[r2SCAN+rVV10] isolated Y adatom on Pt(100): shortest distance to an Pt atom at the transition state of the lowest-barrier hop = 2.50 Å, saddle-point height over the outermost atom of the clean surface, lowest-energy hopping path = 2.00 Å, Bader charge at the saddle point of the lowest-barrier hop = 1.68 e, absolute value of the Hirshfeld-projected spin moment on the adatom, easiest-hop TS = 0.00 μ_B